According to r2SCAN+rVV10, Rb2BeP2 [Cmc21] has a volume per atom of 24.9 Å^3/atom. According to DFT-PBE, elpasolite Cs2KEuF6 has a volume per atom of 22.8 Å^3/atom. At the DFT (r2SCAN) level, LuAu2Zn [Fm-3m] shows a volume per atom of 18.6 Å^3/atom. According to r2SCAN+U, rhombohedral Ra3CoO5 [R3c] has a volume per atom of 19.4 Å^3/atom.